First-principles data

r2SCAN meta-GGA run on Fe3Ni in R-3m, (0001) surface, 4.8 Å film finished: work function φ = 4.09 eV
r²SCAN+D3(BJ) run on O1 V8 in P4₂/mnm finished: E_form = -0.55 eV atom⁻¹
DFT (PBEsol) run on delta-Pd₂Al₃, substitutional vanadium on the aluminum site (6-fold site), 1-in-18 replacement finished: ΔE_sub = 2.39 eV
r²SCAN+rVV10+SOC run on Hf1 S4 Se4 Sn3 in Cm, two-dimensional crystal, 2 monolayers finished: electron affinity (EA) = 5.78 eV
r2SCAN meta-GGA run on Sr2CoAuN in P4/mmm, neutral Co vacancy, 30-atom cell (remark: doubtful) finished: mean radial displacement of the defect's first coordination shell (positive outward) = 0.157 Å, maximum displacement of a host atom from its unrelaxed position = 0.157 Å
r²SCAN+D3(BJ) run on alpha-ZrI₂, two-dimensional crystal, 2 monolayers finished: calculated energy band gap = 0.40 eV [experiment: bulk ZrI2 (α (β-MoTe2 type), P21/m): band gap = 0.1 eV (approximate, electrical)]
rVV10 run on Ba1 Bi2 F12 in P-1, two-dimensional crystal, 2 monolayers finished: energy of cleavage = 0.31 J/m^2
r2SCAN meta-GGA run on Ag1 Cs3 F4 in Immm finished: V/N = 24.3 Å^3/atom
r2SCAN meta-GGA run on Sc2Cu2Sn in Cmmm, (110) surface, 11.9 Å film finished: work function φ = 3.37 eV
r2SCAN meta-GGA run on Ga5N2P2Sb in R3m, (11-20) surface, 5.5 Å film finished: specific surface energy = 0.49 J/m^2
HSE12 run on I2 In1, (001)-cut slab, thickness ~11 Å, Cl replacing the outermost I atoms finished: calculated energy band gap = 3.06 eV
r2SCAN meta-GGA run on (10-10) Co2 Hf3 Zn3 surface in P-62m, d_slab = 5.8 Å finished: work function φ = 3.79 eV